| compound | case | theory | remark | result |
|---|---|---|---|---|
| clean a-InGaZnO4 slab | Ta atom (bonded to 5 N, and to O of the surface) of intact adsorbed Ta(NMe2)5, surface coverage 0.86 nm⁻² | PBEsol ΔSCF on r²SCAN+rVV10 geometries | its lab check passed, but had no case like this; one small patch, and a learned potential made the glass; partly dissociated, with a bond stretched by over 18%; its calibration, in a metal, may not carry over; at best metastable, as a reacted form is lower; a bond of the surface opens; less sure for a transition metal in a compound | Ta 4f7/2 binding energy (referenced to the vacuum level of the adsorbate-free surface, calibrated to one measured line) 30.11 eV |
| clean (100) facet of the cubic polymorph of TaN (distorted structure) | surface Ta atom (bonded to 4 N, and to O of the adsorbate; level with the adsorbate-free surface's top heavy atom) beside reacted O3 (split into 3 × O (on Ta)), surface coverage 0.65 nm⁻² | RPBE ΔSCF on r²SCAN+rVV10 geometries | its lab check passed, but had no case like this; the thin slab distorts; the surface is metastable, as it has a lower form; the slab is probably too thin, so it may be 0.4 eV off; its calibration, in a metal, may not carry over; other products may be lower | Fermi-referenced Ta 4f7/2 XPS binding energy calibrated to a single measured peak 24.18 eV |
| α-cristobalite SiO2(101) with 4.9 Q³ silanols/nm² | Ta atom (in C10H31N5Ta; bonded to 5 N, and to O of the surface) of reacted Ta(NMe2)5 (turned into C10H31N5Ta (with H from the slab, on O)), surface coverage 0.61 nm⁻² | PBEsol ΔSCF on r²SCAN+rVV10 geometries | its lab check passed, but had no case like this; its calibration, in a metal, may not carry over; other products may be lower; less sure for a transition metal in a compound | Ta 4f7/2 binding energy (referenced to the vacuum level of the adsorbate-free surface, calibrated to one measured line) 29.84 eV |
| bare Si(100), with buckled dimers (p(2×2)) | Ta atom (bonded to 5 Cl, and to Si of the surface) of intact adsorbed TaCl5, coverage 0.85 per nm² | HSE06 ΔSCF on r²SCAN+rVV10 geometries | its lab check passed, but had no case like this; partly dissociated, with a bond stretched by over 18%; its calibration, in a metal, may not carry over; at best metastable, as a reacted form is lower; less sure, as electrons probably drifted into a level that the hole pulls down; less sure for a transition metal in a compound | Ta 4f7/2 binding energy (referenced to the vacuum level of the adsorbate-free surface, calibrated to one measured line) 30.68 eV |
| pristine tungsten (110) substrate | Ta atom (in C8H24N4Ta; bonded to 4 N, and to 2 W of the surface) of reacted Ta(NMe2)5 (split into C8H24N4Ta (on W) and C2H6N (on W)), surface coverage 0.88 nm⁻² | PBEsol ΔSCF on r²SCAN+rVV10 geometries | its lab check passed, but had no case like this; its calibration, in a metal, may not carry over; other products may be lower; less sure for a transition metal in a compound | Fermi-referenced Ta 4f7/2 XPS binding energy calibrated to a single measured peak 23.22 eV |
| pristine tantalum (110) substrate | surface Ta atom (bonded to 10 Ta, and to 2 O and C of the adsorbate; level with the adsorbate-free surface's top heavy atom) beside reacted acetic acid (split into C2H3O (on Ta) and OH (on Ta)), surface coverage 0.81 nm⁻² | PBEsol ΔSCF on r²SCAN+rVV10 geometries | other products may be lower | Fermi-referenced Ta 4f7/2 XPS binding energy calibrated to a single measured peak 22.31 eV; Ta 4f7/2 CLS relative to the substrate component 0.75 eV |
| CoSi2(111) without adsorbates, its outer trilayer consisting of one Co plane between two Si planes | Ta atom (in Cl3Ta; bonded to 3 Cl, and to 4 Si and 3 Co of the surface) of reacted TaCl5 (split into Cl3Ta (on Co and Si), Cl (on Si) and Cl (on Co and Si)), surface coverage 0.91 nm⁻² | PBEsol ΔSCF on r²SCAN+rVV10 geometries | its lab check passed, but had no case like this; its calibration, in a metal, may not carry over; other products may be lower; less sure for a transition metal in a compound | Fermi-referenced Ta 4f7/2 XPS binding energy calibrated to a single measured peak 23.18 eV |
| gaseous pentakis(dimethylamido)tantalum (Ta(NMe2)5) | Ta atom (bonded to 5 N), gas phase, single molecule | RPBE ΔSCF on r²SCAN+rVV10 geometries | its lab check passed, but lacked some of these elements; its calibration, in a metal, may not carry over; less sure for a transition metal in a compound | Ta 4f7/2 BE (vs. E_vac, one-point calibration to experiment) 29.01 eV |
| clean (100) surface of TaC | surface Ta atom (bonded to 6 C; 2.3 Å below the surface's top heavy atom; one of 13 alike) | RPBE ΔSCF on r²SCAN+rVV10 geometries | its lab check passed, but had no case like this; its calibration, in a metal, may not carry over | Fermi-referenced Ta 4f7/2 XPS binding energy calibrated to a single measured peak 23.34 eV |
| p(2×2)-O/Ir(111) (0.25 ML, fcc hollow) | Ta atom (bonded to 5 N) of intact adsorbed Ta(NMe2)5, surface coverage 0.98 nm⁻² | r²SCAN ΔSCF on r²SCAN+rVV10 geometries | its lab check passed, but had no case like this; its calibration, in a metal, may not carry over; at best metastable, as a reacted form is lower; less sure for a transition metal in a compound | Fermi-referenced Ta 4f7/2 XPS binding energy calibrated to a single measured peak 24.42 eV |
| clean (110) surface of NiAl | Ta atom (bonded to 5 Cl, and to Ni of the surface) of intact adsorbed TaCl5, surface coverage 1.08 nm⁻² | RPBE ΔSCF on r²SCAN+rVV10 geometries | its lab check passed, but had no case like this; its calibration, in a metal, may not carry over; less sure for a transition metal in a compound | Fermi-referenced Ta 4f7/2 XPS binding energy calibrated to a single measured peak 24.35 eV |
| bare C54-TiSi2(001) | Ta atom (in Cl4Ta; bonded to 4 Cl, and to 2 Si and 2 Ti of the surface) of reacted TaCl5 (split into Cl4Ta (on Si and Ti) and Cl (on Ti)), coverage 0.64 per nm² | RPBE ΔSCF on r²SCAN+rVV10 geometries | its lab check passed, but had no case like this; the thin slab distorts; the surface is metastable, as it has a lower form; its calibration, in a metal, may not carry over; other products may be lower; less sure for a transition metal in a compound | Fermi-referenced Ta 4f7/2 XPS binding energy calibrated to a single measured peak 23.41 eV |